* rock-salt tantalum monocarbide: LDA formation energy -0.7 eV per atom; vs experiment: formation enthalpy = -143.6 kJ/mol (298 K)
* Bi2Sb2SeTe5 [Pm]: PET-MAD-S 1.6 (machine-learned potential) formation energy -0.2 eV per atom
* AlScInN₃ [P3m1]: r2SCAN formation energy -1.1 eV per atom
* wurtzite gallium antimonide [P6₃mc]: r2SCAN (remark: doubtful: it includes the strain energy of another functional's geometry) formation energy -0.2 eV per atom; vs experiment: GaSb (F-43m): formation enthalpy = -41.86 kJ/mol (298 K)